{"formula": "RbGaPo2", "sg": "I4/mcm, #140", "xc": "r2SCAN+rVV10", "heat of formation [eV atom⁻¹]": -0.65}